Q: What does LAK on r²SCAN geometries give for a Ga atom (bonded to 4 O; 2.34 Å from the defect) at interstitial H (charge -1; as a hydroxyl; nearest metals Ga at 2.3 Å, In at 2.6 Å, In at 2.8 Å, Ga at 3.0 Å and In at 3.3 Å) in amorphous In-Ga mixed oxide with a molar In-to-Ga ratio of 3:1 (remark: such values missed their lab check; a learned potential made the glass; the structure isn't a minimum in HSE06; it may ionize in a larger cell; metals trap two of the electrons, and in HSE06 such forms are almost never as stable as charge +1; includes a lasting rearrangement of the glass)?
A: The NQCC C_Q for Ga-71 is -13.2 MHz.

Task: estimate the r2SCAN meta-GGA result for a Ga atom (bonded to 4 O; 3.21 Å from the defect) at interstitial H (charge -1; as H on metal; nearest metals Zn at 1.6 Å, Ga at 1.8 Å, Ga at 2.7 Å, Ga at 2.8 Å and Ga at 2.8 Å) in amorphous Ga-Zn oxide (Ga:Zn = 5:1) (remark: such values missed their lab check; a learned potential made the glass; usually not the lowest form at this charge).
Answer: NQCC C_Q for Ga-71 -10.7 MHz and EFG asymmetry parameter η 0.83

Task: estimate the LAK on r²SCAN geometries result for a Ga atom (bonded to 4 O; 2.87 Å from the defect) at interstitial H (charge -1; as a hydroxyl; nearest metals Ga at 2.4 Å, Ga at 2.6 Å, In at 2.7 Å, Ga at 2.9 Å and In at 2.9 Å) in amorphous In-Ga mixed oxide with a molar In-to-Ga ratio of 1:2 (remark: such values missed their lab check; a learned potential made the glass; metals trap two of the electrons, and in HSE06 such forms are almost never as stable as charge +1; includes a lasting rearrangement of the glass; the sign means little, as η is near 1).
Answer: NQCC C_Q for Ga-71 -11.9 MHz

Q: What does HSE06 on r²SCAN geometries give for a Ga atom (bonded to 5 O; 3.91 Å from the defect) (the lower in coupling of 2 such) at an O vacancy holding one H (charge +1; as H on metal; the missing O was bonded to 3 Ga; nearest metals Ga at 1.7 Å, Ga at 1.9 Å, Ga at 2.8 Å, Ga at 2.9 Å and Ga at 3.2 Å) in amorphous Ga2O3 (remark: such values missed their lab check; a learned potential made the glass)?
A: The NQCC C_Q for Ga-71 is -21.6 MHz.

Q: What does HSE06 on r²SCAN geometries give for a Ga atom (bonded to 5 O; to 4 O without the defect; 3.68 Å from the defect) at an O vacancy (charge +2; the missing O was bonded to 2 Ga and 1 Zn; nearest metals Ga at 1.9 Å, Ga at 2.1 Å, Zn at 2.5 Å, Ga at 3.4 Å and Ga at 3.5 Å) in amorphous Ga-Zn oxide (Ga:Zn = 2:1) (remark: such values missed their lab check; a learned potential made the glass; the sign means little, as η is near 1)?
A: The NQCC C_Q for Ga-71 is 17.6 MHz.

Task: estimate the r²SCAN with semicore states result for a Ga atom (bonded to 4 O at 1.84 to 1.89 Å) in amorphous phase of In-Ga-Zn-O with 1:4:1 cation stoichiometry (defect-free, quenched sample 5) (remark: such values missed their lab check; a learned potential made the glass).
Answer: NQCC C_Q for Ga-71 -13.9 MHz

Q: What does LAK on r²SCAN geometries give for a Ga atom (bonded to 4 O; 3.75 Å from the defect) at an O vacancy holding one H (charge -1; as H on metal; the missing O was bonded to 2 Ga and 2 Zn; nearest metals Ga at 1.1 Å, Ga at 1.7 Å, Zn at 2.3 Å, Zn at 2.4 Å and Zn at 3.5 Å) in amorphous Ga-Zn mixed oxide with a molar Ga-to-Zn ratio of 1:1 (remark: such values missed their lab check; a learned potential made the glass; metals trap two of the electrons)?
A: The NQCC C_Q for Ga-71 is 22.7 MHz.

Q: What does r²SCAN with semicore states give for a Ga atom (bonded to 5 O at 1.85 to 2.00 Å) in amorphous phase of In-Ga-Zn-O with 3:1:1 cation stoichiometry (defect-free, quenched sample 7) (remark: such values missed their lab check; a learned potential made the glass)?
A: The NQCC C_Q for Ga-71 is -26.8 MHz.

Task: estimate the LAK on r²SCAN geometries result for a Ga atom (bonded to 4 O; 2.76 Å from the defect) at an O vacancy holding one H (charge -1; as H on metal; the missing O was bonded to 1 In and 2 Ga; nearest metals In at 1.9 Å, Ga at 2.0 Å, Ga at 2.8 Å, Ga at 3.5 Å and Ga at 3.6 Å) in amorphous In-Ga mixed oxide with a molar In-to-Ga ratio of 1:5 (remark: such values missed their lab check; a learned potential made the glass; it may ionize in a larger cell; metals trap two of the electrons, and in HSE06 such forms are almost never as stable as charge +1).
Answer: NQCC C_Q for Ga-71 19.7 MHz

Task: estimate the r2SCAN meta-GGA result for a Ga atom (bonded to 5 O; 3.78 Å from the defect) at an O vacancy with one H 3.0 Å away (charge -1; as H on metal; the missing O was bonded to 2 Ga and 1 Zn; the metals nearest to the vacant site are Zn at 1.8 Å, In at 2.0 Å, In at 2.5 Å, Ga at 3.3 Å and Ga at 3.5 Å) in amorphous phase of In-Ga-Zn-O with 2:3:1 cation stoichiometry (remark: such values missed their lab check; a learned potential made the glass; metals trap two of the electrons, and in HSE06 such forms are almost never as stable as charge +1; includes a lasting rearrangement of the glass).
Answer: NQCC C_Q for Ga-71 -15.4 MHz and EFG asymmetry parameter η 0.41

Q: What does HSE06 on r²SCAN geometries give for a Ga atom (neighbours O at 1.86, 1.87, 2.00 and 2.03 Å; H at 1.65 Å; nearest metal In at 3.05 Å; 1.65 Å from the defect) at an O vacancy holding one H (charge +1; as H on metal; the missing O was bonded to 1 In and 2 Ga; nearest metals Ga at 1.9 Å, In at 2.2 Å, Ga at 2.4 Å, Ga at 2.9 Å and Ga at 3.5 Å) in amorphous In-Ga mixed oxide with a molar In-to-Ga ratio of 1:1 (remark: such values missed their lab check; a learned potential made the glass)?
A: The NQCC C_Q for Ga-71 is 19.9 MHz and the EFG asymmetry parameter η is 0.75.

Task: estimate the LAK on r²SCAN geometries result for a Ga atom (neighbours O at 1.82, 1.84 and 1.85 Å; H at 1.64 Å; nearest metal Zn at 2.89 Å; 1.64 Å from the defect) at an O vacancy holding one H (charge +1; as H on metal; the missing O was bonded to 1 Ga and 3 Zn; nearest metals Ga at 1.7 Å, Zn at 2.0 Å, Zn at 2.3 Å, Zn at 2.4 Å and Zn at 3.4 Å) in amorphous Ga-Zn mixed oxide with a molar Ga-to-Zn ratio of 1:5 (remark: such values missed their lab check; a learned potential made the glass).
Answer: NQCC C_Q for Ga-71 8.7 MHz and EFG asymmetry parameter η 0.63

Q: What does LAK on r²SCAN geometries give for a Ga atom (bonded to 4 O; 3.81 Å from the defect) at an O vacancy with one H 3.5 Å away (charge -1; as H on metal; the missing O was bonded to 3 In and 1 Ga; the metals nearest to the vacant site are In at 1.6 Å, In at 1.8 Å, In at 2.2 Å, Zn at 3.5 Å and Ga at 3.6 Å) in amorphous InGaZnO4 (remark: such values missed their lab check; a learned potential made the glass; metals trap two of the electrons, and in HSE06 such forms are almost never as stable as charge +1; the sign means little, as η is near 1)?
A: The NQCC C_Q for Ga-71 is -15.0 MHz.

Task: estimate the r2SCAN meta-GGA result for a Ga atom (bonded to 4 O; 3.53 Å from the defect) at an O vacancy (charge +2; the missing O was bonded to 1 Ga and 3 Zn; nearest metals Zn at 2.3 Å, Zn at 2.4 Å, Zn at 2.6 Å, Ga at 3.0 Å and Zn at 3.4 Å) in amorphous In-Ga-Zn oxide (In:Ga:Zn = 2:1:3) (remark: such values missed their lab check; a learned potential made the glass).
Answer: NQCC C_Q for Ga-71 6.0 MHz and EFG asymmetry parameter η 0.78

Task: estimate the r2SCAN meta-GGA result for a Ga atom (bonded to 5 O; 3.87 Å from the defect) at interstitial H (charge -1; as a hydroxyl; nearest metals Zn at 2.4 Å, Zn at 2.4 Å, Ga at 2.8 Å, In at 2.9 Å and Ga at 3.0 Å) in amorphous phase of In-Ga-Zn-O with 2:1:1 cation stoichiometry (remark: such values missed their lab check; a learned potential made the glass; it may ionize in a larger cell; metals trap two of the electrons, and in HSE06 such forms are almost never as stable as charge +1).
Answer: NQCC C_Q for Ga-71 22.0 MHz and EFG asymmetry parameter η 0.29

Q: What does HSE06 on r²SCAN geometries give for a Ga atom (neighbours O at 1.84, 1.89 and 1.91 Å; H at 1.55 Å; nearest metal Zn at 2.95 Å; 1.55 Å from the defect) at an O vacancy holding one H (charge +1; as H on metal; the missing O was bonded to 1 In and 2 Ga; nearest metals Ga at 1.8 Å, Ga at 2.2 Å, In at 3.3 Å, In at 3.4 Å and Ga at 3.5 Å) in amorphous In-Ga-Zn oxide (In:Ga:Zn = 1:2:1) (remark: such values missed their lab check; a learned potential made the glass)?
A: The NQCC C_Q for Ga-71 is -29.8 MHz and the EFG asymmetry parameter η is 0.18.

Task: estimate the LAK on r²SCAN geometries result for a Ga atom (bonded to 5 O at 1.88 to 2.10 Å) in amorphous In-Ga mixed oxide with a molar In-to-Ga ratio of 2:1 (defect-free, quenched sample 5) (remark: such values missed their lab check; a learned potential made the glass).
Answer: NQCC C_Q for Ga-71 -16.5 MHz

Task: estimate the r2SCAN meta-GGA result for a Ga atom (neighbours O at 1.82, 1.82 and 1.88 Å; H at 1.62 Å; nearest metal Zn at 2.85 Å; 1.62 Å from the defect) at an O vacancy holding one H (charge +1; as H on metal; the missing O was bonded to 1 Ga and 3 Zn; nearest metals Ga at 1.7 Å, Zn at 2.0 Å, Zn at 2.1 Å, Zn at 2.6 Å and Zn at 3.4 Å) in amorphous In-Ga-Zn oxide (In:Ga:Zn = 1:3:6) (remark: such values missed their lab check; a learned potential made the glass).
Answer: NQCC C_Q for Ga-71 10.2 MHz and EFG asymmetry parameter η 0.25

Q: What does r2SCAN meta-GGA give for a Ga atom (bonded to 4 O; 3.21 Å from the defect) at an O vacancy holding two H (charge +2; as one H on metal and a hydroxyl; the missing O was bonded to 1 Ga and 2 Zn; nearest metals Ga at 1.9 Å, Zn at 2.0 Å, Zn at 2.5 Å, Ga at 3.3 Å and Zn at 3.4 Å) in amorphous phase of In-Ga-Zn-O with 1:1:2 cation stoichiometry (remark: such values missed their lab check; a learned potential made the glass)?
A: The NQCC C_Q for Ga-71 is -5.2 MHz and the EFG asymmetry parameter η is 0.57.

Task: estimate the LAK on r²SCAN geometries result for a Ga atom (bonded to 4 O; 3.73 Å from the defect) at interstitial H (charge -1; as H on metal; nearest metals In at 1.8 Å, Ga at 2.3 Å, In at 2.9 Å, In at 2.9 Å and In at 3.7 Å) in amorphous phase of In-Ga-Zn-O with 10:1:1 cation stoichiometry (remark: such values missed their lab check; a learned potential made the glass; usually not the lowest form at this charge).
Answer: NQCC C_Q for Ga-71 16.3 MHz

Q: What does LAK on r²SCAN geometries give for a Ga atom (bonded to 4 O and 1 H; to 4 O without the defect; 1.73 Å from the defect) at an O vacancy holding one H (charge +1; as H on metal; the missing O was bonded to 1 In and 2 Ga; nearest metals Ga at 1.7 Å, Ga at 2.1 Å, In at 2.5 Å, Ga at 3.0 Å and Zn at 3.6 Å) in amorphous phase of In-Ga-Zn-O with 3:2:1 cation stoichiometry (remark: such values missed their lab check; a learned potential made the glass)?
A: The NQCC C_Q for Ga-71 is 17.2 MHz.

Task: estimate the r²SCAN with semicore states result for a Ga atom (bonded to 4 O at 1.83 to 1.88 Å) (the higher in coupling of 2 such) in amorphous Ga-Zn mixed oxide with a molar Ga-to-Zn ratio of 1:2 (defect-free, quenched sample 6) (remark: such values missed their lab check; a learned potential made the glass; the sign means little, as η is near 1).
Answer: NQCC C_Q for Ga-71 13.3 MHz